Compound, Symmetry, Method, Lowest optical phonon frequency at Γ (imaginary shown as negative) [cm^-1]
Ga2ScZr6O3, C2/m, PBEsol, 88.26
AlGa4InN6, P3m1, PBEsol, 62.38